Calculated properties

Within DFT-PBEsol, Rh2TaB4 (space group Immm) ([001] axis strained uniaxially by -1.5%) is found to have a volume per atom of 9 Å3/atom.

Within SevenNet-0 (machine-learned potential), MgCa5S6 (space group C2/m) is found to have a volume per atom of 22 Å3/atom.